| compound | symmetry | case | experiment | functional | result |
|---|---|---|---|---|---|
| alpha-cristobalite SiO2 | P41212 | (001) surface, 8.7 Å film | SiO2 (amorphous): mean surface energy = 0.26 J/m² (siloxane (Si-O-Si) surface) | GGA-PBEsol | surface energy 2.04 J/m² |
| CoNi₂O₆Te | R3 | neutral antisite Te on the Ni sublattice (site 1 of 2), vs. pure elements, 40 atoms/cell | - | GGA-PBE | defect formation energy 2.42 eV |
| tetragonal iron(II) telluride | - | nanosheet, 4L | - | PBE+D2 | theoretical band gap 0.00 eV |
| NiFe | P-6m2 | - | NiFe (tetrataenite, P4/mmm): density = 8.275 g/cm³ (calculated from cell) | GGA-PBE | lattice constant a 2.511 Å; lattice constant c 4.128 Å; density 8.435 g/cm³; mean distance to the nearest neighbour 2.511 Å; shortest distance between two atoms 2.511 Å |